Computed values

Compound & Space group & System & Method & Remark & Result \\
\hline
tetragonal TiMo$_{3}$Co$_{8}$ & No. 115 & +2% (001) biaxial strain & PBE & - & DOS near E$_{F}$ (about ±0.4 eV) 1.587 states/eV per atom; spin polarization near the Fermi level -14.80 %; highest spin moment of any atom 0.658 μ_B \\
Ge2V2Te5 & P-3m1 & P-3m1 order with 29% unlike pairs & r²SCAN+rVV10 & doubtful & DOS near E$_{F}$ (about ±0.4 eV) 0.595 states/eV per atom; spin polarization near the Fermi level 87.18 % \\
NbBiTe4 & No. 11 & at 2 GPa & rev-vdW-DF2 & - & DOS near E$_{F}$ (about ±0.4 eV) 0.623 states/eV per atom \\
orthorhombic WTiS$_{4}$ & No. 74 & pressure: 15 GPa & r²SCAN+SOC & doubtful: the average over energy may be far from the value at the Fermi level itself, and can even change the other way & DOS near E$_{F}$ (about ±0.4 eV) 0.418 states/eV per atom \\
monoclinic TaTi$_{2}$SnSe$_{8}$ & No. 10 & shear strain of +1.12% between the [100] and [010] directions & LDA & - & DOS near E$_{F}$ (about ±0.4 eV) 0.386 states/eV per atom \\
MgZn2-type ScOs$_{2}$ & - & +1.5% [1$\bar{1}$00] uniaxial strain, lateral dimensions fixed & PBE & - & DOS near E$_{F}$ (about ±0.4 eV) 0.945 states/eV per atom \\
monoclinic NiAg$_{3}$In$_{8}$ & No. 5 & - & PBEsol & doubtful & DOS near E$_{F}$ (about ±0.4 eV) 0.373 states/eV per atom \\
trigonal Ti$_{2}$Nb$_{3}$CrN$_{6}$ & No. 156 & under uniaxial strain of -2% in the [11$\bar{2}$0] direction & PBEsol & - & DOS near E$_{F}$ (about ±0.4 eV) 0.431 states/eV per atom; spin polarization near the Fermi level 0.94 %; highest spin moment of any atom 2.178 μ_B; elastic strain energy 4.955 meV/atom; axial stress under uniaxial loading (tensile positive) -7.766 GPa \\
hexagonal Ti$_{12}$In$_{2}$TlSn & No. 187 & under uniaxial strain of +0.75% in the [0001] direction & PBEsol & - & DOS near E$_{F}$ (about ±0.4 eV) 1.208 states/eV per atom; elastic strain energy 0.614 meV/atom; axial stress under uniaxial loading (tensile positive) 1.450 GPa \\
hexagonal W$_{2}$MoReS$_{8}$ & No. 187 & pressure: 0.5 GPa & GFN1-xTB (tight binding) & doubtful: it relaxed to a cell whose proportions differ from the given one's by over 8% & DOS near E$_{F}$ (about ±0.4 eV) 0.235 states/eV per atom \\
Ti$_{3}$C$_{2}$Si MAX phase & - & -0.75% (11$\bar{2}$0) biaxial strain & PBE & - & DOS near E$_{F}$ (about ±0.4 eV) 0.312 states/eV per atom; elastic strain energy 1.767 meV/atom; average in-plane normal stress (+ tensile, − compressive) -3.103 GPa \\
monoclinic ordered W$_{0.5}$Mo$_{0.5}$Se$_{0.5}$Te$_{1.5}$ & No. 6 & - & LDA & - & DOS near E$_{F}$ (about ±0.4 eV) 0.339 states/eV per atom \\
trigonal In$_{2}$Al$_{4}$N$_{3}$Sb$_{3}$ & No. 156 & with the lattice vectors of Ga$_{2}$Al$_{4}$N$_{3}$Sb$_{3}$ & r²SCAN & - & DOS near E$_{F}$ (about ±0.4 eV) 0.255 states/eV per atom \\
trigonal AlBN$_{2}$ & No. 156 & pressure: 3 GPa & PBEsol & doubtful & DOS near E$_{F}$ (about ±0.4 eV) 0.252 states/eV per atom \\
orthorhombic Fe$_{3}$Co$_{5}$B$_{4}$ & No. 38 & under uniaxial strain of +1% in the [010] direction & PBE & - & DOS near E$_{F}$ (about ±0.4 eV) 0.893 states/eV per atom; spin polarization near the Fermi level -38.95 %; highest spin moment of any atom 2.144 μ_B; elastic strain energy 0.423 meV/atom; axial stress under uniaxial loading (tensile positive) 2.035 GPa \\
orthorhombic CdSnTe$_{2}$ & No. 65 & - & PBE & doubtful & DOS near E$_{F}$ (about ±0.4 eV) 0.215 states/eV per atom \\
monoclinic Hf$_{5}$TiN$_{6}$ & No. 10 & - & vdW-DF-cx & - & DOS near E$_{F}$ (about ±0.4 eV) 0.316 states/eV per atom \\
Rh5PtB6 & R32 & +1% biaxial strain in the (0001) plane & r²SCAN & - & DOS near E$_{F}$ (about ±0.4 eV) 0.221 states/eV per atom \\
trigonal WGeSi$_{2}$O$_{8}$ & No. 143 & - & PBE & doubtful & DOS near E$_{F}$ (about ±0.4 eV) 0.465 states/eV per atom \\
orthorhombic NbW$_{3}$Se$_{8}$ & No. 25 & -3% (010) biaxial strain & GFN1-xTB (tight binding) & - & DOS near E$_{F}$ (about ±0.4 eV) 0.328 states/eV per atom; elastic strain energy 19.15 meV/atom; average in-plane normal stress (+ tensile, − compressive) -5.621 GPa \\
orthorhombic Ni$_{3}$C & No. 62 & - & PBEsol & - & DOS near E$_{F}$ (about ±0.4 eV) 0.674 states/eV per atom \\
L11 PtPd & R-3m & - & PBE & doubtful & DOS near E$_{F}$ (about ±0.4 eV) 1.625 states/eV per atom \\
cubic NiSe$_{2}$ & No. 205 & - & PBEsol & - & DOS near E$_{F}$ (about ±0.4 eV) 0.572 states/eV per atom \\
pyrite-type CoSe$_{2}$ & - & - & PBEsol & - & DOS near E$_{F}$ (about ±0.4 eV) 0.716 states/eV per atom \\
monoclinic ordered Ti$_{0.5}$Zr$_{0.5}$Se$_{1.5}$Te$_{0.5}$ & No. 11 & with the lattice vectors of HfZrSe$_{3}$Te & PBE+D3(BJ) & - & DOS near E$_{F}$ (about ±0.4 eV) 0.315 states/eV per atom \\
Cu3V2Sb4 & P63/mmc & -0.75% uniaxial strain along [1-100] & RPBE & - & DOS near E$_{F}$ (about ±0.4 eV) 0.496 states/eV per atom; elastic strain energy 0.486 meV/atom; axial stress under uniaxial loading (tensile positive) -1.004 GPa \\
hexagonal CaMg$_{4}$Y & No. 187 & +1.6% (0001) biaxial strain, out-of-plane dimension fixed & r²SCAN & - & DOS near E$_{F}$ (about ±0.4 eV) 0.727 states/eV per atom \\
orthorhombic Cu$_{2}$FeSnSe$_{4}$ & No. 42 & -2.4% (100) biaxial strain & PW91 & - & DOS near E$_{F}$ (about ±0.4 eV) 0.409 states/eV per atom; highest spin moment of any atom 2.979 μ_B \\
orthorhombic InB$_{6}$As$_{7}$ & No. 42 & - & PBE+D3 & - & DOS near E$_{F}$ (about ±0.4 eV) 0.064 states/eV per atom \\
trigonal CoAuCu & No. 156 & - & PBEsol & - & DOS near E$_{F}$ (about ±0.4 eV) 0.920 states/eV per atom; highest spin moment of any atom 1.672 μ_B \\
orthorhombic CoGe$_{2}$ & No. 64 & under uniaxial strain of +1% in the [010] direction & PBE+rVV10L & - & DOS near E$_{F}$ (about ±0.4 eV) 0.414 states/eV per atom \\
monoclinic WTaCN & No. 6 & +1.5% (001) biaxial strain & r²SCAN & - & DOS near E$_{F}$ (about ±0.4 eV) 0.286 states/eV per atom; elastic strain energy 11.18 meV/atom; average in-plane normal stress (+ tensile, − compressive) 10.80 GPa \\